Calculations on In5GaAs2Sb4 (space group Cm) (+1% biaxial strain in the (010) plane) with optPBE-vdW yield an energy relative to the unstrained cell of 1.606 meV/atom and a mean in-plane stress, positive in tension of 0.782 GPa.
With r2SCAN meta-GGA, we obtain for Au2In4Sn (space group I4mm, tetragonal) (-1.2% [001] uniaxial strain) a mean transverse strain of 0.504 %.
With r2SCAN meta-GGA, we obtain for Cu4Al (space group P213, cubic) a lattice constant a of 6.250 Å, a density of 7.648 g/cm³, a mean distance to the nearest neighbour of 2.448 Å, a shortest distance from Al to its first shell of neighbours of 2.358 Å and a longest distance from Al to its first shell of neighbours of 2.648 Å.
With r2SCAN meta-GGA, we obtain for Au3Cu7 (space group C2/m) a volume of 13.4 Å³ per atom.
With HSE06 hybrid DFT, we obtain for MoCoPt2 (space group Pmm2, orthorhombic) (90-degree spiral spin configuration) a density of states within about 0.4 eV of the Fermi level of 0.397 states/eV per atom and a largest spin moment on one atom of 2.390 μB.
With DFT (PBEsol), we obtain for KRhAu3C6N6 (space group P312, trigonal) a magnetic moment of 0.05 μB per atom.
With DFT (PBEsol), we obtain for AlB2-type HfB2 (space group P6/mmm, hexagonal) (+3% [1-100] uniaxial strain) a density of states within about 0.2 eV of the Fermi level of 0.109 states/eV per atom, an energy relative to the unstrained cell of 14.44 meV/atom and a uniaxial stress, positive in tension of 15.84 GPa.
With DFT (PBEsol), we obtain for FePdB2 (space group Imma, orthorhombic) (↑↓↑↓ spin stacking of (010) planes) a calculated band gap of 0.00 eV.